{"formula": "amorphous SiO2 with 4.1 OH per nm²", "case": "reaction O-H* + O-POCl2* → (O)2POCl* + HCl (later ligand exchange; following O-H* + POCl3 → O-POCl2* + HCl; the grafted P is bonded to one O of the surface), 1.45 nm² cell", "xc": "RPBE//r2SCAN+rVV10", "remark": "not checked against measurements; one patch of a glass that a learned potential made", "ΔE_rxn (separated products) [eV]": 0.10, "reaction energy to separated products at the most favorable site found [eV]": 0.00, "reaction energy ΔE before by-product desorption, products adsorbed [eV]": 0.10, "energy required to desorb the gaseous product [eV]": 0.00}
{"formula": "Si–Ge oxidation by H2SO5(aq) in SiGe modeled as the SiH2(OH)-GeH3 cluster", "case": "3 further explicit waters, etchant at 1 mol/L, its parts already together, multistep oxidation", "xc": "PBE0-D3(BJ)/SMD//B3LYP-D4", "remark": "this method missed its lab check", "Gibbs free energy of association of the separated reactants into the reactant complex at 25 °C [kJ/mol]": 13.2, "ΔG of the adduct intermediate with respect to the separate reactants at 25 °C [kJ/mol]": 40.0, "Gibbs energy of the second transition state relative to the separated reactants (Si-O forms, Ge-O forms, Si-Ge breaks, O-O breaks and H transfer, 25 °C) [kJ/mol]": 76.9, "Gibbs free energy of the product complex relative to the separated reactants at 25 °C [kJ/mol]": -444.0}
{"formula": "the aqueous cleavage of the Si-O bond of Si(CH3)2-O in the ring Si(CH3)2O(SiH2O)3 (a cluster model of a low-k organosilicate) by HF2⁻", "case": "3 further explicit waters, etchant at 1 mol/L, associative path", "xc": "ωB97M-V/SMD//B3LYP-D4", "remark": "this method missed its lab check", "E_elec(RC) rel. to isolated reactants [kJ/mol]": -31.3, "electronic energy of the Si–F bond-forming first transition state with respect to the separated reactants [kJ/mol]": 4.2, "ΔE_elec of the intermediate (adduct) vs. separated reactants [kJ/mol]": -0.5, "ΔE(TS2, Si–O cleavage + H transfer) vs. separated reactants [kJ/mol]": -0.5, "electronic energy of the post-reaction complex with respect to the separated reactants [kJ/mol]": -38.2}
{"formula": "LuAl2", "sg": "#227", "case": "defect pair of a vacant Al site and N in an interstitial position", "xc": "RPBE", "remark": "not checked against measurements", "E_f − E_f,min for N sites, Al-rich limit bounded by zero native defect formation energy [eV]": 1.84, "E_f − E_f,min for N sites, Lu-rich limit bounded by zero native defect formation energy [eV]": 0.85, "formation energy relative to the most stable N site, at the midpoint of the chemical potential range [eV]": 1.34}